Simulation summary

compound & symmetry & case & theory & remark & result \\
\hline
TiSi2 & Cmcm & free-standing 1.47 nm diameter [100] nanowire, 42 atoms per repeat, as Ti14Si28 & RPBE on rescaled r2SCAN geometries & functionals differ widely on its moments; its moments gain little, and may vanish with more k-points & largest atomic moment, m_max 0.12 μB; lowest site magnetic moment (largest moment taken as positive) -0.01 μB; summed site magnetic moments Σm_i per 42-atom cell 0.24 μB \\
Si2V & P6222, #180 & free-standing wire, 0.65 nm across and running along [2-1-10],, 12 atoms per repeat, as V4Si8 & RPBE on rescaled r2SCAN geometries & partly reconstructed from the ideal cut; functionals differ widely on its moments & largest atomic moment, m_max 1.10 μB; lowest site magnetic moment (largest moment taken as positive) -0.40 μB; summed site magnetic moments Σm_i per 12-atom cell 2.13 μB \\
Co & P63/mmc, #194 & substrate-free layer, 1.19 nm thick, parallel to the (0001) plane, 6 atomic layers, with 9.6 F atoms/nm² adsorbed in an ordered layer on the top face & DFT-PBEsol & - & largest atomic moment, m_max 1.90 μB; lowest site magnetic moment (largest moment taken as positive) 0.14 μB; summed site magnetic moments Σm_i per 13-atom cell 19.97 μB \\
HfSi2 & Cmcm, #63 & free-standing wire, 0.82 nm across and running along [001],, 12 atoms per repeat, as Hf4Si8 & RPBE on rescaled r2SCAN geometries & functionals differ widely on its moments; another spin state competes & largest atomic moment, m_max 0.31 μB; lowest site magnetic moment (largest moment taken as positive) -0.01 μB; summed site magnetic moments Σm_i per 12-atom cell 0.32 μB \\
Ni & Fm-3m & free-standing 0.69 nm thick (100) film, 4 atomic layers & DFT-PBEsol & - & largest atomic moment, m_max 0.70 μB; lowest site magnetic moment (largest moment taken as positive) 0.65 μB; summed site magnetic moments Σm_i per 4-atom cell 2.70 μB \\
AlSc & Pm-3m, #221 & free-standing wire, 1.52 nm across and running along [100],, 32 atoms per repeat, as Al16Sc16 & PBEsol on rescaled r2SCAN geometries & - & largest atomic moment, m_max 0.13 μB; lowest site magnetic moment (largest moment taken as positive) 0.00 μB; summed site magnetic moments Σm_i per 32-atom cell 0.54 μB \\
MoP & P-6m2, #187 & substrate-free layer, 0.65 nm thick, parallel to the (11-20) plane, 4 atomic layers, with 5.6 Cl atoms/nm² adsorbed in an ordered layer on the top face & PBEsol on rescaled r2SCAN geometries & functionals differ widely on its moments & largest atomic moment, m_max 0.00 μB \\
Ti & P63/mmc, #194 & free-standing wire, 0.44 nm across and running along [0001],, 4 atoms per repeat & RPBE on rescaled r2SCAN geometries & a lower magnetic state may have been missed; another spin state competes & largest atomic moment, m_max 0.53 μB; lowest site magnetic moment (largest moment taken as positive) 0.04 μB; summed site magnetic moments Σm_i per 4-atom cell 1.63 μB \\
Al2O3 & R-3c, #167 & (01-12) cleavage through a layer of substitutional Si on Al sites, corundum-type structure, 2.05 Si per nm² or 1 per 2 primitive cells of the plane, neutral cell, cut between atomic planes 1.35 Å apart, with O outermost on both sides & DFT-r2SCAN & - & max. atomic magnetic moment (rigid opening displacement δ = 2.2 Å) 0.30 μB; largest site magnetic moment with the two halves moved rigidly far apart 0.29 μB \\
NbAs & I41md & free-standing 1.65 nm diameter [100] nanowire, 42 atoms per repeat, as Nb21As21 & DFT-r2SCAN & partly reconstructed from the ideal cut; magnetic here, unlike the bulk, perhaps spuriously; its moments gain little, and may vanish with more k-points & largest atomic moment, m_max 0.69 μB; lowest site magnetic moment (largest moment taken as positive) -0.18 μB; summed site magnetic moments Σm_i per 42-atom cell 0.63 μB \\
Mo & Im-3m, #229 & (100) cleavage through a layer of substitutional Fe on Mo sites, 2.52 Fe per nm² or 1 per 4 primitive cells of the plane, neutral cell, cut between atomic planes 1.58 Å apart & DFT-r2SCAN & r2SCAN probably overstates the clean faces' magnetism & max. atomic magnetic moment (rigid opening displacement δ = 0.25 Å) 3.06 μB; max. atomic magnetic moment (rigid opening displacement δ = 0.45 Å) 3.11 μB; max. atomic magnetic moment (rigid opening displacement δ = 0.65 Å) 3.14 μB; max. atomic magnetic moment (rigid opening displacement δ = 0.9 Å) 3.17 μB; max. atomic magnetic moment (rigid opening displacement δ = 1.4 Å) 3.20 μB; largest site magnetic moment with the two halves moved rigidly far apart 3.24 μB \\
RhSi & Pnma & free-standing 0.77 nm thick (010) film, 5 atomic layers & PBEsol on rescaled r2SCAN geometries & functionals differ widely on its moments & largest atomic moment, m_max 0.00 μB \\
OsSi & Pm-3m, #221 & free-standing wire, 0.94 nm across and running along [100],, 16 atoms per repeat, as Os8Si8 & PBEsol on rescaled r2SCAN geometries & functionals differ widely on its moments; its moments gain little, and may vanish with more k-points & largest atomic moment, m_max 0.00 μB \\
Ru & P63/mmc, #194 & substrate-free layer, 0.68 nm thick, parallel to the (11-20) plane, 5 atomic layers, with 5 N atoms/nm² adsorbed in an ordered layer on the top face & DFT-r2SCAN & magnetic here, unlike the bulk, perhaps spuriously; functionals differ widely on its moments & largest atomic moment, m_max 1.05 μB; lowest site magnetic moment (largest moment taken as positive) -0.16 μB; summed site magnetic moments Σm_i per 11-atom cell 1.89 μB \\
CoSi2 & Fm-3m, #225 & substrate-free layer, 1.24 nm thick, parallel to the (100) plane, 9 atomic layers, both faces Si-terminated, with 7.1 O atoms/nm² adsorbed in an ordered layer on the top face & DFT-r2SCAN & magnetic here, unlike the bulk, perhaps spuriously & largest atomic moment, m_max 0.33 μB; lowest site magnetic moment (largest moment taken as positive) -0.02 μB; summed site magnetic moments Σm_i per 15-atom cell 0.55 μB \\
AlN & P63mc & cleavage on the (0001) plane, wurtzite structure, cut between atomic planes 1.90 Å apart, with Al outermost on one side and N on the other & DFT-r2SCAN & - & max. atomic magnetic moment (rigid opening displacement δ = 1.9 Å) 0.30 μB; max. atomic magnetic moment (rigid opening displacement δ = 2.6 Å) 0.38 μB; max. atomic magnetic moment (rigid opening displacement δ = 3.6 Å) 0.40 μB \\